Computed values

PBEsol+SOC run on hexagonal RuB (P6_3/mmc) finished: E_form = -0.18 eV per atom
BLYP run on Lu2C3N6 (R32) finished: calculated minimum vertical band gap = 3.678 eV
DFT-HSE06 run on Ni7Cu (Fm-3m), on the lattice of Ni7Ag finished: min. optical phonon freq. at Γ (imag. as negative) = 130.2 cm^-1
DFT (LDA) run on trigonal InGa2AsSb2 (P3m1), -3.6% biaxial strain in the (0001) plane finished: average DOS within approximately ±0.2 eV of the Fermi level = 0.120 states/eV per atom, energy relative to the unstrained structure = 26.92 meV per atom, average in-plane stress (tensile positive) = -4.336 GPa
DFT-PBEsol run on monoclinic Sr2ThLi2Te5 (C2/m) (remark: doubtful) finished: average high-frequency dielectric constant = 7.747, zero-frequency electronic refractive index (directional average) = 2.783
DFT-r2SCAN run on Sr2Ru4Si3Ge (Amm2), at 10 GPa finished: volume per atom = 16.9 A^3/atom
DFT-r2SCAN run on rhombohedral BaTa2As2O11 (R-3m), -1.2% biaxial strain in the (11-20) plane finished: energy relative to the unstrained structure = 2.134 meV per atom, average in-plane stress (tensile positive) = -1.857 GPa
DFT (LDA) run on tetragonal BeLiVO4 (I-4), +0.75% biaxial strain in the (100) plane finished: calculated minimum vertical band gap = 3.527 eV